Simulation summary

| crystal | space group | system | theory | remark | principal ¹⁷O hyperfine value (smallest in size) [MHz] | principal ¹⁷O hyperfine value (middle in size) [MHz] | principal ¹⁷O hyperfine value (largest in size) [MHz] | core-polarization part of the isotropic ¹⁷O hyperfine coupling [MHz] |
|---|---|---|---|---|---|---|---|---|
| monoclinic zirconia | P21/c, no. 14 | C at the O position (C_O), charge +2, spin 1, on the O site with 3 Zr at a mean 2.09 Å, about C1 symmetry, nucleus: O with 4 Zr at 2.13 to 2.32 Å, 2.58 Å from the atom with the most spin | DFT-HSE06 | this charge is never the stable one; the ground state is unsure | -8.21 | -8.37 | -16.9 | 1.95 |
| sapphire (alumina) | - | Si at the Al position complexed with the Al vacancy (Si_Al–V_Al), charge 0, spin 1, about C1 symmetry, nucleus: O with 3 Al at 1.87 to 1.94 Å, with the most spin, mean of 2 alike | DFT-HSE06 | - | 35.4 | 35.6 | -148 | 51.3 |